Computed values

Compound	System	Theory	Remark	Bader charge on the reacting Cu atom in the transition state [e]	Bader charge on the reacting C atom in the transition state [e]	Bader charge on the reacting H atom in the transition state [e]
bare Cu(111) slab	reaction Ru(EtCp)2 → C14H17Ru* + H* (by C-H scission; Ru(EtCp)2 = bis(ethylcyclopentadienyl)ruthenium) at a full inhibitor layer of 1-hexyne (bound by BuCCH → C6H9* + ½ H2; 6.1 per nm²), less one molecule per cell,, lateral cell area: 1.48 nm²	r2SCAN+rVV10	the inhibitors move aside, over an unknown barrier	0.19	-0.20	-0.14